{"compound": "CuSnS₂", "space_group": "No. 99", "system": "at 2 GPa", "method": "r²SCAN+rVV10", "V/N [Å³ per atom]": 20.4}
{"compound": "InYB₂N₄", "space_group": "No. 47", "method": "DFT (PBEsol)", "V/N [Å³ per atom]": 10.5}
{"compound": "ReWP₄", "space_group": "No. 8", "method": "MACE-MPA-0 (machine-learned potential)", "V/N [Å³ per atom]": 14.3}
{"compound": "Al₂PAs", "space_group": "No. 156", "system": "+3% biaxial strain in the (0001) plane", "method": "DFT (PBEsol)", "V/N [Å³ per atom]": 22.6}